First-principles data

PET-MAD-S 1.6+D3(BJ) (machine-learned potential) run on C17H15NO4 (space group P1), -1% biaxial strain parallel to (001) finished: strain energy Es = 0.018 meV per atom, mean biaxial stress (tension positive) = -0.091 GPa
CHGNet 0.3.0 (machine-learned potential) run on L12 TiCo3 (space group Pm-3m), +2.4% uniaxial strain along [111], other dimensions held finished: strain energy Es = 3.917 meV per atom, axial stress under uniaxial loading (tensile positive) = 5.030 GPa
PBEsol run on HfZrTiNi4As3P (space group Pm), +2% biaxial strain in the (001) plane finished: strain energy Es = 9.064 meV per atom, mean biaxial stress (tension positive) = 4.966 GPa
rigid-ion Morse (force field) run on BaAl2ZrO6 (space group P21/c), +2.4% biaxial strain parallel to (001) finished: strain energy Es = 7.678 meV per atom, mean biaxial stress (tension positive) = 3.823 GPa
MACE-MPA-0 (machine-learned potential) run on MnAu2Sn (space group Fm-3m), +0.75% axial strain in the [111] direction finished: strain energy Es = 0.139 meV per atom, axial stress under uniaxial loading (tensile positive) = 0.305 GPa
PET-OMat-S (machine-learned potential) run on FeCo4Pt (space group P6/mmm), +1.5% [0001]/[11-20] shear strain finished: strain energy Es = 0.357 meV per atom, shear stress σs = 0.647 GPa
MACE-MPA-0 (machine-learned potential) run on NaLiZnO2 (space group P3m1), ε = -3.6% along [0001], all other strain components zero finished: strain energy Es = 5.816 meV per atom, axial stress under uniaxial loading (tensile positive) = -4.691 GPa
r2SCAN run on indium nitride (space group P42/mnm), -1.5% biaxial strain parallel to (001) finished: strain energy Es = 4.218 meV per atom, mean biaxial stress (tension positive) = -2.544 GPa
PET-MAD-S 1.6 (machine-learned potential) run on NiCo3Ge3Si (space group R3), -0.8% biaxial strain parallel to (10-10) finished: strain energy Es = 1.231 meV per atom, mean biaxial stress (tension positive) = -2.255 GPa
r2SCAN+D3(BJ) run on Sn3S2Te4 (space group P3m1), +3% axial strain in the [11-20] direction (remark: doubtful) finished: strain energy Es = 4.560 meV per atom
SevenNet-0 (machine-learned potential) run on Fe2Ni3Cu (space group P4/mmm), (110) plane strained biaxially by +1.5%, remaining dimensions unchanged finished: strain energy Es = 5.306 meV per atom, mean biaxial stress (tension positive) = 4.867 GPa
MACE-MPA-0 (machine-learned potential) run on Li4UO5 (space group I4/m), +0.75% biaxial strain parallel to (001) finished: strain energy Es = 0.520 meV per atom, mean biaxial stress (tension positive) = 1.041 GPa